FeSi$_{0.267}$Co$_{0.733}$ (Pm$\bar{3}$m), random mixed crystal by r²SCAN => average Fe–Co bond length 2.45 Å, average Fe–Si bond length 2.45 Å
La0.75Sr0.25Rh2Ge2 (I4/mmm), random alloy by r²SCAN => average La–Rh bond length 3.39 Å, average La–Ge bond length 3.27 Å, average Sr–Rh bond length 3.40 Å, average Sr–Ge bond length 3.28 Å
Ni$_{0.062}$Mg$_{0.938}$S (Fm$\bar{3}$m), random mixed crystal by r²SCAN => average Mg–S bond length 2.60 Å, average Ni–S bond length 2.52 Å
InN$_{0.067}$P$_{0.933}$ (P6$_3$mc), random mixed crystal by r2SCAN+rVV10 => average In–P bond length 2.54 Å, average In–N bond length 2.24 Å
Cd$_{0.143}$Pb$_{0.857}$Se (Fm$\bar{3}$m), random mixed crystal by r2SCAN+rVV10 => average Pb–Se bond length 3.06 Å, average Cd–Se bond length 2.90 Å
Mg$_{0.125}$Ni$_{0.875}$O (Fm$\bar{3}$m), random mixed crystal by r2SCAN+U => average Ni–O bond length 2.09 Å, average Mg–O bond length 2.09 Å
Mn$_{0.75}$Zn$_{0.25}$S (F$\bar{4}$3m), random mixed crystal by r²SCAN => average Zn–S bond length 2.35 Å, average Mn–S bond length 2.40 Å
Cd$_{0.629}$Hg$_{0.371}$Te (F$\bar{4}$3m), random mixed crystal by r2SCAN+rVV10 => average Hg–Te bond length 2.83 Å, average Cd–Te bond length 2.82 Å
Fe$_{0.25}$Cr$_{0.75}$B$_4$ (Pnnm), random mixed crystal by r²SCAN => average Cr–B bond length 2.16 Å, average Fe–B bond length 2.16 Å
GeS$_{0.208}$Se$_{1.792}$ (Fdd2), random mixed crystal by r2SCAN+rVV10 => average Ge–Se bond length 2.37 Å, average Ge–S bond length 2.24 Å
Sr$_{0.25}$Ca$_{0.75}$SiO$_3$ (P$\bar{1}$), random mixed crystal by r²SCAN => average Ca–O bond length 2.46 Å, average Sr–O bond length 2.57 Å
MoS1.485Te0.515 (R3m), random alloy by r2SCAN+rVV10 => average Mo–S bond length 2.41 Å, average Mo–Te bond length 2.71 Å
PdSn$_{0.25}$Si$_{0.75}$ (Pnma), random mixed crystal by r²SCAN => average Pd–Si bond length 2.53 Å, average Pd–Sn bond length 2.70 Å, average NN distance d(Si–Si) 2.89 Å, average Si–Sn bond length 2.98 Å, average NN distance d(Sn–Sn) 3.02 Å
InP$_{0.067}$N$_{0.933}$ (P6$_3$mc), random mixed crystal by r²SCAN => average In–N bond length 2.17 Å, average In–P bond length 2.45 Å
Cu$_3$AsS$_3$Se (I$\bar{4}$2m), random mixed crystal by r²SCAN => average Cu–S bond length 2.28 Å, average Cu–Se bond length 2.40 Å, average As–S bond length 2.28 Å, average As–Se bond length 2.40 Å
Zr$_{0.5}$Sc$_{0.5}$Ni$_2$Sn (Fm$\bar{3}$m), random mixed crystal by r²SCAN => average Sc–Ni bond length 2.73 Å, average Zr–Ni bond length 2.68 Å